Simulation summary

Mg2C3 [#12] | HSE06 hybrid DFT | average volume per atom 10.8 Å³/atom
CaAgRhH6 [F-43m], +1.5% uniaxial strain along [001] | vdW-DF2 | average volume per atom 10.6 Å³/atom
CaPb2SnTe4 [P2/m], +1.2% uniaxial strain along [001] | GGA-PBEsol | average volume per atom 32.6 Å³/atom
B2Al2PSb2As [C2] | r2SCAN meta-GGA | average volume per atom 19.9 Å³/atom